First-principles data

## scheelite-type samarium arsenate
MACE-MPA-0 (machine-learned potential) results
ΔH<sub>f</sub>: -2.51 eV/atom

## Sn<sub>2</sub>Ni<sub>3</sub>Sb<sub>2</sub> (#12), under biaxial strain of +2% in the (001) plane, other dimensions fixed
DFT (PBEsol) results
electronic DOS in a window of about ±0.2 eV centered on the Fermi energy: 0.478 states/eV per atom